rhombohedral NiCa4S6 (R-3c) | optPBE-vdW | mean electron effective mass 0.35 m_e
SrIrIn2Ga2 (Pmma), neutral Ir vacancy, 24-atom cell | PBEsol | density of states within about 0.4 eV of the Fermi level 0.313 states/eV per atom